Computed values

amorphous InGaZnO4 with a low mass density of 5.24 g cm⁻³, O atom (neighbours In at 2.07 Å (which has 4 O), Ga at 2.07 Å (5 O), Zn at 2.09 Å (4 O), Zn at 2.13 Å (3 O); 2.93 Å from the defect) at an O vacancy (charge +1; the missing O was bonded to 1 In and 2 Zn; nearest metals Zn at 1.7 Å, In at 2.2 Å, Zn at 2.3 Å, Zn at 3.7 Å and In at 4.0 Å)
functional: LAK on r²SCAN geometries
remark: a learned potential made the glass; this form is never the stable one in HSE06
site-projected s spin magnetisation (PAW sphere): 0.004 electrons
p contribution to the atom's net spin in its projector augmented-wave (PAW) sphere: 0.046 electrons